Calculated properties

gaseous Ru(EtCp)Et(CO)2⁺, doublet, cation of: dicarbonyl(ethyl)(ethylcyclopentadienyl)ruthenium / ωB97X-D3(BJ) / shortest Ru-C distance (center to ligand) 1.907 Å / longest Ru-C distance (center to ligand) 2.267 Å / smallest C-Ru-C angle 78 degrees / largest C-Ru-C angle 101 degrees / smallest C-Ru-EtCp angle 123 degrees / largest C-Ru-EtCp angle 127 degrees
CH on the (111) surface of rhodium precovered with 6.0 iodine atoms per nm², surface cell area 1.01 nm² / rev-vdW-DF2 / shortest bond from adsorbate C to surface Rh 1.94 Å / C-H bond length within the adsorbate 1.10 Å
gaseous InBr3(py), name: tribromo(pyridine)indium / binary-encounter-Bethe (BEB) theory on Hartree-Fock orbitals with an ωB97M-V threshold (remark: not checked against measurements) / peak total electron-impact ionization cross section 26.6 Å² / electron energy at the peak of the ionization cross section 70 eV
Cl-covered Si(100)-p(2×1) with all dimers doubly occupied (one Cl per dimer Si), surface Si atom (bonded to 3 Si, and to C of the adsorbate; 1.9 Å below the adsorbate-free surface's top heavy atom) beside reacted InMe3 (split into C2H6ClIn (with Cl from the slab, with no bond to the surface) and CH3 (on Si)), adsorption density 0.85 nm⁻² / r2SCAN on r2SCAN+rVV10 geometries (remark: other products may be lower) / Bader charge of Si (ground state) 0.93 e / Bader charge of Si (with the core hole, counting its charge) -0.65 e
the reaction cyclo[CCHCHCHCHCH]* + O* → cyclo[CCCHCHCHCH]* + OH* on Mo(110) / RPBE//rev-vdW-DF2 (remark: not checked against measurements) / reaction energy (each species adsorbed separately) 0.34 eV
cleavage of the CHBrI–H bond in gas-phase CH2BrI / PBE0-D3(BJ)//ωB97X-D3(BJ) (remark: not checked against measurements) / bond dissociation energy at 0 K 3.94 eV
polar-oriented GaN with SiO2 overlayers, Si atom (bonded to 4 O at 1.58 to 1.66 Å; 4.4 Å from the defect's centre; 2.4 Å into the amorphous SiO2 from the interface at the N face (000-1) of GaN) at interstitial H (charge -1; 4.0 Å into the amorphous SiO2 from the interface at the N face (000-1) of GaN) in a stack / PBEsol ΔSCF on HSE06 geometries (remark: atoms' shifts narrowly missed their lab check; one small model of the interface; atoms move off their sites; the frozen core made Si's shifts 12% too large in test molecules; not converged with the cell's size) / core-level Si 2p binding-energy shift (relative to the same atom without the defect) -0.39 eV / initial-state part of the Si 2p shift (relative to the same atom without the defect) -0.41 eV
AlN(10-10), with one OH on each top Al and one H on each top N, after replacing 6.5 OH per nm² by Cl, reaction OH(surface) + 1/2 Cl2(g) → Cl(surface) + 1/2 O2(g) + 1/2 H2(g), 0.93 nm² cell / RPBE//r2SCAN+rVV10 (remark: not checked against measurements; the starting surface has a lower form) / mean reaction energy (from zero up to this coverage) 1.49 eV
amorphous InGaZnO4 with a low mass density of 4.75 g cm⁻³, Ga atom (bonded to 4 O; 2.72 Å from the defect) at an O vacancy holding one H (charge -1; as H on metal; the missing O was bonded to 2 In and 1 Zn; nearest metals In at 2.1 Å, In at 2.1 Å, Zn at 2.2 Å, Zn at 2.7 Å and Zn at 3.6 Å) / DFT-r2SCAN (remark: such values missed their lab check; a learned potential made the glass; metals trap two of the electrons, and in HSE06 such forms are almost never as stable as charge +1) / quadrupole coupling C_Q of ⁷¹Ga 14.9 MHz / field-gradient asymmetry η 0.57
atomic O adsorbed on Ir(111) precovered with 9.7 O per nm², 1.03 nm² cell / r2SCAN+rVV10//rev-vdW-DF2 (remark: the same calculation in rev-vdW-DF2 missed its lab check on clean surfaces; the search may have missed a lower arrangement of the layer) / formation energy (against H2O(g) and H2(g)) 1.52 eV / change in adsorption energy from the clean surface (positive if weaker) 1.09 eV
cyclo[CH(SiCl3)CHCHCHCH] adsorbed on Sc/Si-terminated ScSi(010) (axes c < a < b) / optB88-vdW//rev-vdW-DF2 (remark: the same calculation in rev-vdW-DF2 missed its lab check on binding energies; some starts fell apart, so it may be short-lived) / harmonic free energy of adsorption at 10 Pa (200 °C) -0.70 eV / harmonic free energy of adsorption at 10 Pa (300 °C) -0.42 eV / harmonic free energy of adsorption at 10 Pa (400 °C) -0.15 eV
silanol-terminated SiO2 (α-cristobalite, (101) face) with 4.9 single ≡Si–OH sites per nm², surface O atom (bonded to H and Si, and to Hf of the adsorbate; donating an H bond to Br; 0.3 Å below the adsorbate-free surface's top heavy atom) beside intact adsorbed HfBr4, adsorption density 0.61 nm⁻² / HSE06 ΔSCF on r2SCAN+rVV10 geometries (remark: its lab check passed, but had no case like this) / core-level O 1s binding energy (from the vacuum level of the adsorbate-free surface, calibrated to one measured line) 539.00 eV / core-level O 1s binding-energy shift (relative to the substrate's own line) 1.05 eV
Si0.5Ge0.5(100)-(2×1), with one F on each dimer atom, etch step (*Si)GeF3 + *Si-F → *Si + *Si + GeF4(g) (GeF4 leaving, with a neighbour's F; once the site has reacted with 2 F2), Ge site with initial d(Ge–F) = 1.70, 1.74, 1.75 Å and d(Ge–Si) = 2.38 Å, 1.22 nm² supercell / r2SCAN+rVV10 (remark: one random arrangement of the alloy; other bonds change too; the saddle covers only a later part of the step) / zero-point correction to the activation barrier -0.05 eV
the gas-phase dissociative ionization e⁻ + SiH2F(NsBu2) → SiH2F⁺ + NsBu2 + 2 e⁻ / r2SCAN-D4//ωB97X-D3(BJ) (remark: not checked against measurements) / thermochemical threshold energy at 0 K 12.05 eV
Os grown pseudomorphically on Rh(111) / r2SCAN+rVV10 (remark: this method missed its lab check on wetting; the slab's magnetism may be an artefact) / energy per atom to add monolayer 1 from the unstrained bulk metal (negative if it wets) 0.46 eV / energy per atom to add monolayer 2 from the unstrained bulk metal -0.07 eV / energy per atom to add monolayer 3 from the unstrained bulk metal 0.04 eV / change in surface energy from the first monolayer, against the bulk metal 1.18 J/m² / binding energy per atom of the first monolayer against free atoms (positive if bound) 8.10 eV / energy per atom to bury the first monolayer under the substrate's top layer -0.42 eV
Al8Mo3 (space group C2/m, monoclinic), chlorine atom occupying an aluminum lattice site, Al on Wyckoff site 4i with its nearest neighbor (Al) at 2.68 Å, monoclinic β = 101° / DFT-r2SCAN (remark: not checked against measurements) / formation energy relative to that of Cl's most stable site (extreme Al-rich limit, where a native defect costs no energy) 2.52 eV / formation energy relative to that of Cl's most stable site (extreme Mo-rich limit, where a native defect costs no energy) 0.00 eV / formation energy relative to that of Cl's most stable site (chemical potentials midway between their two extremes) 0.61 eV